r2SCAN run on Zr3DyN2 (#164) finished: atomic volume = 16.9 Å^3/atom
r2SCAN run on B3NO6 (P1) finished: atomic volume = 17.0 Å^3/atom
r²SCAN+rVV10 run on SnLu2O4 (#15) finished: atomic volume = 14.5 Å^3/atom
HSE06 run on VFeO3 (#155) finished: atomic volume = 10.1 Å^3/atom